Within DFT (PBEsol), Ag$_3$Co$_3$Al [R3m] (magnetic ordering: ferromagnetic) is found to have a volume of 13.6 Å³ per atom.
TiGeO$_4$ [I-4] was studied in PBEsol+DMFT, where its largest lasting moment of a d shell in the paramagnet equals 0.000 μB and its largest instantaneous moment of a d shell equals 1.207 μB.
VCoGe [Pnma] ((001) biaxial strain, ε = -0.8%) was studied in optB88-vdW (remark: doubtful: the average over energy may be far from the value at the Fermi level itself, and can even change the other way), where its density of states within about 0.4 eV of the Fermi level equals 0.903 states/eV per atom.
Within PBEsol+DMFT, CaPdCuGa2 [I-4m2] (at 10 GPa) is found to have a largest lasting moment of a d shell in the paramagnet of 0.012 μB, a largest instantaneous moment of a d shell of 0.694 μB and a mass enhancement of the quasiparticles of 1.004.
Within HSE06+D3(BJ), HfZrI$_4$Cl$_2$ [C2] (remark: doubtful) is found to have a computed smallest direct gap of 0.730 eV.
Within MACE-MPA-0+D3(BJ) (machine-learned potential), MgZnGa$_4$O$_8$ [Amm2] (remark: without LO-TO splitting) is found to have a highest zone-center phonon of 668 cm⁻¹.
Within DFT (PBEsol), Li$_4$Sr$_4$Bi$_3$Sb [I4mm] (uniaxial [100] strain of +1.5%) is found to have a volume of 28.3 Å³ per atom.
Within vdW-DF3-opt1, HfZrZn$_4$ [Immm] is found to have a density of states within about 0.2 eV of the Fermi level of 0.704 states/eV per atom.
Within HSE06 hybrid DFT, GeSi5 [C222] (+1.5% biaxial strain in the (001) plane) is found to have a volume of 20.8 Å³ per atom.
Li2HAsS4 [P1] was studied in MACE-MPA-0 (machine-learned potential), where its lowest optical phonon at the zone centre (negative if imaginary) equals 90.33 cm⁻¹.
NiAgPd$_3$Al [P-6m2] was studied in DFT-LDA, where its computed band gap equals 0.00 eV.
3R-Lu$_2$CCl$_2$ (uniaxial [1-100] strain of +2%) was studied in HSE06+D3(BJ), where its computed band gap equals 1.71 eV.